Calculated properties

Crystal	Symmetry	System	Method	Remark	Result
Ga8P3As5	Cm	P-site N (site 3 of 3), site fraction 1/6	DFT-r2SCAN	-	lattice parameter along the a axis 25.55 Å; b 3.910 Å; unit cell dimension c 6.776 Å; average distance from the dopant site to its 4 nearest neighbors 2.081 Å; volume change per atom -3.197 %
CuNiCo6Al4	I4/mmm	-	DFT-r2SCAN	doubtful: the cells may be in different spin or electronic states, so their differences needn't come from the stated change	net magnetic moment μ 0.5 μB/atom
HfTi2B4	Immm	Ti-site vanadium, site fraction 1/10	DFT-r2SCAN	-	lattice parameter along the a axis 3.084 Å; b 3.347 Å; unit cell dimension c 13.87 Å; average distance from the dopant site to its 7 nearest neighbors 2.363 Å; volume change per atom -0.935 %
orthorhombic La2CuO4	-	La-site K, site fraction 1/8	DFT-r2SCAN	-	ΔE_sub 5.5 eV